{"formula": "Cs2GeF6", "sg": "Fm-3m", "case": "holes", "xc": "r2SCAN+SOC", "remark": "The holes are so heavy that they may hop rather than move in bands, which the calculation assumes", "S at carrier concentration 1e+18 cm⁻³ and T = 600 K [μV/K]": 905, "S at carrier concentration 1e+19 cm⁻³ and T = 600 K [μV/K]": 707, "S at carrier concentration 1e+20 cm⁻³ and T = 600 K [μV/K]": 509, "S at carrier concentration 1e+21 cm⁻³ and T = 600 K [μV/K]": 309}